Task: estimate the PBEsol on r2SCAN+rVV10 geometries result for an isolated slab with 6 metal-atom layers built from bulk P42/nmc HfO2 in the (001) orientation (top and bottom surfaces each with 2 H2O added per 25 Å², Miller indices of the 3.6 × 3.6 × 5.2 Å cell) (remark: not checked against measurements; the film left that phase as it relaxed, and what it became depends on the search; sensitive to the arrangement of H).
Answer: magnitude of the difference between its faces' vacuum levels 0.00 eV

Task: estimate the LDA on r2SCAN+rVV10 geometries result for a free-standing rock-salt (Fm-3m) ZnO(110) slab with 10 cation layers (2×2 slab model with a 51 Å² cross section, 3 HF added to each of its two faces) (remark: not checked against measurements; sensitive to the arrangement of H).
Answer: magnitude of the difference between its faces' vacuum levels 0.00 eV